Computed values

formula	space group	case	functional	result
orthorhombic Au1 O3 Ra2 (001)	Immm	20.1 Å thick film	r2SCAN	electron work function 1.33 eV
tetragonal Fe1 Nb4 P1	P4/mcc	neutral Nb antisite on the Fe site, supercell of 24 atoms	AM05	electronic density of states near the Fermi level (within about 0.4 eV) 1.024 states/eV per atom
tetragonal Ge2 Si2 Ta1 W1 (110)	P4/mmm	9.3 Å thick film	r2SCAN	average distance from each atom to its closest neighbor 2.581 Å; film thickness (nucleus to nucleus) 7.384 Å; minimum distance between any two atoms 2.434 Å
hexagonal Au1 C1 Zr2	P63/mmc	Si replacing C, 1/8 substitution	r2SCAN+rVV10	substitution energy E_sub 2.10 eV
Ti2In	P63/mmc	-	r2SCAN	ΔEf -0.19 eV/atom
Ti2Ni3Cu3	R32	neutral B interstitial, 32-atom cell	OFR2	electronic density of states near the Fermi level (within about 0.4 eV) 0.453 states/eV per atom
CaScSe2	P4/mmm	-	PBEsol	mean atomic volume 22.0 A^3/atom
hexagonal Ba2 Cl6 Sr1	P-62m	Se replacing Cl (12-fold site), 1/36 substitution	r2SCAN	substitution energy E_sub 3.51 eV